DFT results

r2SCAN+rVV10 run on single Na atom on free-standing graphene with a C monovacancy whose 3 edge atoms are substituted by N, at its adsorption site (remark: this method missed its lab check) finished: magnitude of z relative to the sheet midplane = 1.77 Å
rev-vdW-DF2//r2SCAN+rVV10 run on Si(001)-(2×1), bare except at the reaction site, reaction SiHCl* → SiCl* + H* (decomposition of an adsorbed fragment; the group's H moves to a surface Si atom that is bonded to its site) bridging neighbouring atoms of two dimers in one row (Si and Si), slab model with a 2.36 nm² lateral cell (remark: r2SCAN+rVV10 missed its lab check on barriers; a spin crossing wasn't calculated; a state with two lone dangling bonds may have a lower, spin-polarized form) finished: Ea = 0.60 eV
LAK on r2SCAN geometries run on Ge-doped InGaZnO₄ (R3m, 25% of Zn sites substituted, 3.1×10²¹ cm⁻³), crystalline, separate Ga and Zn layers, periodic dopants (q = 0), undoped r2SCAN cell, w/o SOC (remark: not checked against measurements) finished: band velocity renormalization v/v_undoped at the Fermi surface (corrected for Brillouin-zone folding) = 1.07, spectral weight of the unfolded band at the Fermi surface = 78 %, Ge character of the band at the Fermi surface = 8.5 %, percentage contribution of the replaced atom to the undoped band at the Fermi level = 2.0 %
transition-state theory with Eckart tunneling on r2SCAN-D4//ωB97X-D3(BJ) run on TaI₅ + CH₃ → TaI₄ + CH₃I (abstraction, gas phase) (remark: not checked against measurements; strong spin-orbit coupling is left out) finished: log10 of the bimolecular rate constant in cm³/(molecule·s) at 100 °C (high-pressure limit) = -12.6, log10 of the bimolecular rate constant in cm³/(molecule·s) at 200 °C (high-pressure limit) = -12.5, log10 of the bimolecular rate constant in cm³/(molecule·s) at 300 °C (high-pressure limit) = -12.5, log10 of the bimolecular rate constant in cm³/(molecule·s) at 400 °C (high-pressure limit) = -12.4
LAK on r2SCAN geometries run on In₂O₃ (amorphous), In atom (neighbours O at 2.02, 2.11, 2.16, 2.20 and 2.47 Å; nearest metal In at 3.12 Å; 2.2 Å from the defect) at an O vacancy (charge +2; the missing O was bonded to 4 In; nearest metals In at 2.2 Å, In at 2.5 Å, In at 2.9 Å, In at 3.0 Å and In at 3.6 Å) (remark: such values missed their lab check, which had only other elements; a learned potential made the glass) finished: ¹¹⁵In NMR quadrupolar coupling parameter C_Q = -349 MHz, ηQ = 0.57
ωB97X-D3(BJ) run on gaseous Cu(iPr-amd), iPr-amd: N,N'-diisopropylacetamidinate finished: μ_tot = 0.46 D
r2SCAN on HSE06 geometries run on monoclinic hafnium oxide (P2₁/c, No. 14), substitutional Cr impurity at the Hf site (Cr_Hf), charge +1, spin 1/2, about C1 symmetry, nucleus: Cr with 6 O at 1.64 to 2.22 Å, part of the defect and with the most spin (remark: transition-metal guests' couplings missed their lab check; the orbital term is left out, and may be large; in a test radical the isotropic part was over 25% off the all-electron value) finished: chromium-53 anisotropic hyperfine coupling T (A∥ = a_iso + 2T) = 25.1 MHz
DFT-HSE06 run on an O vacancy near the interface of SiO2 on 4H-SiC(11-20), 2.0 Å into the amorphous SiO2 from interface 1, at a site bonded to 2 Si (remark: one site in one model) finished: total spin magnetization in charge state 0 = 0.00 Bohr magnetons, shortest Si-Si distance across the vacancy in charge state 0 = 2.33 Å
r2SCAN+rVV10//PBE0-D3(BJ) run on gas-phase reaction Al(dmap)I2 → Al(CH3N(CH2)CH3)I2 + CH3CHO, dmap: 1-dimethylamino-2-propoxide (remark: the same calculation in ωB97M-V missed its lab check on main-group barriers; the saddle lies below the separated products) finished: enthalpy barrier at 298 K for one step = 247.9 kJ mol⁻¹
DFT-PBEsol run on Ca₂Rh₅B₄ (Fmmm, No. 69), relaxed using the r2SCAN functional, a the shortest axis and c the longest finished: ballistic conductance per unit area across the (111) plane = 0.419 ×10¹⁵ S/m²
LDA on rescaled PBEsol geometries run on MoSi₂ (molybdenum disilicide), (320) slab, C11b structure, unreconstructed, vicinal to (110) (remark: not checked against measurements) finished: surface energy γ = 2.7 J m-2
rev-vdW-DF2 run on H/Si₀.₅Ge₀.₅(100)-(2×1) with two H per dimer (one on each atom), band of the Ge-H stretch of GeH bonded to two Ge and Si (one mode per cell) at the reacting site after the step Si-H* + Hf(NMe2)4 → Si-Hf(NMe2)3* + HNMe2, computational cell 1.2 nm² in area (remark: one random arrangement of the alloy; the product may have lower forms) finished: band position (harmonic approximation) = 1929 cm-1
PBEsol on HSE06 geometries run on InGaZnO₄ (IGZO) (P2/m, No. 10), vacancy-H pair (V_Ga–Hᵢ), Ga and Zn ordered in rows, charge -1, spin 1/2, about C1 symmetry, nucleus: Zn with 4 O at 1.91 to 2.00 Å, 2.3 Å from the atom with the most spin (remark: this charge is never the stable one) finished: CQ(⁶⁷Zn) = -13.8 MHz, N↑ − N↓ in the atom's Voronoi cell = 0.048 electrons
PBEsol on r2SCAN+rVV10 geometries run on rutile-type TiO₂ with 4 In and 4 Ta substituted on the Ti sublattice per 8-formula-unit cell, zero-stress geometry in P4̄21m, lowest-energy atomic arrangement found, directions of the perfect rutile cell, taking a ≤ b (remark: not checked against measurements) finished: mean Z*aa(In) = 3.34 e, mean indium dynamical effective charge along the b axis = 3.34 e, mean indium Born dynamical charge along c = 4.39 e, mean Z*aa(Ta) = 7.32 e, mean tantalum dynamical effective charge along the b axis = 7.32 e, mean tantalum Born dynamical charge along c = 7.13 e
HSE06 ΔSCF run on Si(110)–SiO₂ interface, O atom (bonded to 2 Si at 1.61 to 1.65 Å with an angle of 135°; 3.3 Å from the defect's centre; 0.5 Å into the amorphous SiO2 from the interface) at a Si dangling bond (backed by three Si, a centre of the Pb family) (charge 0; spin moment 1 μB; 1.0 Å into the Si from the interface) in a stack (remark: atoms' shifts narrowly missed their lab check; one small model of the interface; the mean of any spin-split line) finished: O 1s core-level shift (CLS) referenced to the same atom in the defect-free cell = 0.00 eV
HISS run on N occupying the oxygen site in a-Ga₂O₃, site: O, original bonds: O–Ga 1.82 Å, O–Ga 1.91 Å, O–Ga 1.95 Å (remark: a learned potential made the glass; not checked against measurements, and a related check on crystals missed; one site in one model) finished: (+1/-1) thermodynamic transition level below the conduction band edge = 1.93 eV, (+1/-1) thermodynamic transition level above the valence band edge = 2.78 eV